Ge5SiN8 (R-3m) by GGA-PBEsol (remark: without LO-TO splitting) -> highest-frequency Γ mode without LO–TO splitting 848 1/cm
HfPtS4 (P2/m) by HSE03 -> calculated smallest direct gap 1.654 eV
SrIn2TiO6 (R32), lattice parameters set to SrLa2TiO6 values by GGA-PBEsol -> directionally averaged hole effective mass (harmonic mean) 0.860 m0
NbMoSe2Te2 (P3m1) by PBE+D3(BJ) -> ρλ figure of merit for c-axis transport 1101 10⁻¹⁶ Ω m²
Bi2SeTe2, sheet by PET-MAD-S 1.6 (machine-learned potential) (remark: without LO-TO splitting) -> highest-frequency Γ mode without LO–TO splitting 165 1/cm
FeTe2 (P6_3/mmc) by SCAN (remark: doubtful: it includes the strain energy of another functional's geometry) -> energy difference ΔE with respect to the Pnnm phase 150.6 meV/atom
Tl2LiSbI6 (Fm-3m), lattice parameters set to Cs2LiSbI6 values by r²SCAN -> mean nearest-neighbor separation 3.243 Å, mean distance between the thallium site and the 12 closest atoms 4.246 Å
In2GaAl2P5 (Cm) by GGA-PBE -> average volume per atom 22.9 Å3/atom
Zr5Co4Ni (P4/mmm) by GGA-PBE -> net spin moment 0.00 μB per atom
GaAlAsSb (P3m1) by PET-OMAD-S (machine-learned potential) -> bulk modulus 54 GPa
TaSnTe4, sheet by GGA-PBEsol -> formation energy -0.17 eV/atom
MgSb2TiS6 (R3) by PET-OMat-S (machine-learned potential) -> Hill shear modulus 15.58 GPa, aggregate Young's modulus Y (VRH) 41.23 GPa, stiffness matrix element C11 68.63 GPa, stiffness matrix element C12 36.96 GPa, stiffness matrix element C13 20.74 GPa, stiffness matrix element C33 59.69 GPa
SiMo4Ge7 (Pm), +3% (001) biaxial strain by GGA-PBEsol -> calculated electronic band gap 0.00 eV
Cd2Zn2S3Se (P3m1) by DFT-LDA (remark: doubtful: it includes the strain energy of another functional's geometry) -> formation energy -0.70 eV/atom
InB3N4 (P-43m) by GFN1-xTB (tight binding) -> average volume per atom 8.2 Å3/atom
MoPAs (Cm) by r²SCAN -> average volume per atom 15.8 Å3/atom
Sr2VO3F (P4/nmm) by PBE+U -> highest spin moment of any atom 1.860 μ_B
InGaS2Te (Imm2) by GGA-PBEsol -> formation energy -0.51 eV/atom
L12 InPt3 (Pm-3m) by revPBE -> calculated electronic band gap 0.00 eV [observed: band gap = 0 eV (Cu3Au type, a metal, no gap)]
TiWAl2Ru2 (Imm2) by r²SCAN -> mean density of states in a window of roughly ±0.2 eV centred on EF 1.126 states/eV per atom
MnSTe (P-6m2) by rev-vdW-DF2 -> density ρ 6.141 g/cm^3, mean nearest-neighbor separation 2.456 Å, lattice parameter a 3.314 Å, c lattice constant 12.20 Å, mean distance between the manganese site and the 6 closest atoms 2.456 Å
Ga2Al2GeO8 (C2/m) by MACE-MPA-0+D3(BJ) (machine-learned potential) -> formation energy -2.49 eV/atom
CdHgZnS3 (P3m1), -1.2% biaxial strain in the (0001) plane by GGA-PBEsol -> average volume per atom 22.8 Å3/atom
AgBi2 (P21/m) by GGA-PBEsol -> density ρ 10.50 g/cm^3, mean nearest-neighbor separation 3.040 Å, lattice parameter a 6.281 Å, unit-cell parameter b 4.431 Å, c lattice constant 6.281 Å, angle β between the conventional lattice vectors a and c 107.9 deg
Sr2ZrPbO6 (P4/m) by HSE06@PBE -> calculated smallest direct gap 3.182 eV
CdZn3SSe3 (R3m) by DFT-LDA (remark: without LO-TO splitting) -> highest-frequency Γ mode without LO–TO splitting 292 1/cm
TiNbAl6 (C2/m), -1% biaxial strain in the (100) plane by MACE-MPA-0 (machine-learned potential) -> ΔE vs. the undeformed cell 3.413 meV/atom, avg. in-plane stress (+ = tension) -3.637 GPa
Ga4Se3S (P3m1), ε = +2% along [1-100], all other strain components zero by PBE+D3(BJ) -> directionally averaged hole effective mass (harmonic mean) 0.234 m0, ΔE vs. the undeformed cell 2.438 meV/atom, stress along the uniaxial loading direction (positive for tension) 1.833 GPa
CdSiMoO6 (P312) by BLYP -> stiffness matrix element C33 127.7 GPa, stiffness matrix element C44 32.41 GPa, Poisson's ratio (Hill) 0.326, isotropic aggregate VP 5.944 km s⁻¹, transverse elastic wave velocity in the polycrystal 3.018 km s⁻¹, Debye temperature derived from elastic moduli 438.6 K
MoReS3Te (P3m1) by r²SCAN+rVV10 -> mean density of states in a window of roughly ±0.2 eV centred on EF 0.345 states/eV per atom
Ti2VS4Se2 (P3m1), -1% (0001) biaxial strain by PBE+D3(BJ) -> εzz (z normal to the (0001) plane) 0.902 %
Sn2CdZnO4 (P4/mmm) by GGA-PBEsol -> mean density of states in a window of roughly ±0.2 eV centred on EF 0.177 states/eV per atom